Simulation summary

fourfold F beside Sr in HfO2 at Δμ(O) = −1 eV was studied in r2SCAN (Freysoldt), where its trap depth of the first electron equals 0.000 eV and its optical trap depth of the first electron equals 0.000 eV.